Within r2SCAN+rVV10, cubic YCr4Cu3O12 in Im-3 (remark: doubtful) is found to have a heat of formation of -2.08 eV atom⁻¹.